First-principles data

Formula, Symmetry, Case, Method, Remark, Result
B6CaCr2, Immm, -, HSE06 hybrid DFT, -, DOS near E_F (about ±0.4 eV) 0.316 states/eV per atom
GeOsSc, P-62m, "(10-10) surface, 12.0 Å thick film", GGA-PBEsol, "doubtful: the k-mesh, or the interpolation on it, may be too coarse", vacuum work function 4.11 eV
AlFeIrNb, F-43m, "(110) surface, 8.6 Å thick film", GGA-PBEsol, doubtful, DOS near E_F (about ±0.2 eV) 0.700 states/eV per atom; spin polarisation in the vicinity of the Fermi level 1.42 %; highest spin magnetic moment among all atomic sites 1.379 Bohr magnetons
CoLa2O6Pt, P2_1/c, -, GGA-PBEsol, -, enthalpy of formation -2.14 eV/atom
HfNb3V2N6, P3m1, -, r2SCAN+D3(BJ)-ATM+SOC, -, DOS near E_F (about ±0.4 eV) 0.304 states/eV per atom
scandium orthovanadate, C2/c, "In replacing vanadium, substitution level 1/4", HSE06 hybrid DFT, doubtful: two programs disagree under PBEsol, ΔE_sub 7.54 eV
ZrNi2Sn, Fm-3m, "(110) surface, 8.8 Å film", HSE06 hybrid DFT, -, vacuum work function 4.05 eV
Ga4P3Sb, P1, -, r2SCAN meta-GGA, -, lattice parameter a 3.971 Å; b-axis lattice constant 6.880 Å; cell parameter along the c axis 6.890 Å